Calculated properties

According to HISS, one H2O inserted into the amorphous InGaZnO4 network as either an intact molecule or a pair of hydroxyls (at a site beside a void where it rests at charge 0 as two hydroxyls, with O bonded to Zn at 2.09 Å, In at 2.16 Å, In at 2.56 Å, and O bonded to In at 2.16 Å, In at 2.18 Å) (remark: a learned potential made the glass; not checked against measurements, and a related check on crystals missed; one site in one model) has a dissociation energy ΔE_diss (intact molecule → two hydroxyls) of -0.06 eV.

According to r²SCAN, one added water molecule (whole or as two hydroxyls) in amorphous In-Zn oxide (In:Zn = 1:1) (at a site beside a void where it rests at charge 0 as two hydroxyls, with O bonded to In at 2.12 Å, Zn at 2.16 Å, Zn at 2.29 Å, and O bonded to Zn at 2.04 Å, In at 2.29 Å, In at 2.33 Å) (remark: a learned potential made the glass; not checked against measurements, and a related check on crystals missed; one site in one model; includes a lasting rearrangement of the glass) has a dissociation energy ΔE_diss (intact molecule → two hydroxyls) of -0.56 eV.